Calculated properties

According to PET-OMat-S (machine-learned potential), vanadium platinum silicide (V6PtSi) [No. 200] ((001) plane strained biaxially by -2.25%) has a strain energy of 17.97 meV/atom and a half-trace of the in-plane stress tensor (compression negative) of -9.781 GPa.